Task: estimate the r2SCAN result for double perovskite Ba2MgTeO6.
Answer: wavenumber of the highest-lying longitudinal polar phonon 701 cm⁻¹

Task: estimate the r2SCAN+U and PBEsol+U result for Sr6Co3FeO12 in C2.
Answer: wavenumber of the highest-lying longitudinal polar phonon 638 cm⁻¹

Q: What does r2SCAN give for Zn3TeO6 in R3?
A: The wavenumber of the highest-lying longitudinal polar phonon is 714 cm⁻¹.

Task: estimate the r2SCAN result for Sc2(SO3)3 in P6_3/m.
Answer: wavenumber of the highest-lying longitudinal polar phonon 1131 cm⁻¹